Calculated properties

With r²SCAN, we obtain for Nb3Ru [#123] a formation energy of -0.2 eV atom⁻¹. With r²SCAN+U, we obtain for Al3MoO6 [#146] a formation energy of -3.0 eV atom⁻¹. With r²SCAN, we obtain for Sn2GeSi [#10] a formation energy of 0.1 eV atom⁻¹. With r²SCAN+rVV10, we obtain for CoMnSe3 [#31] a formation energy of -0.5 eV atom⁻¹.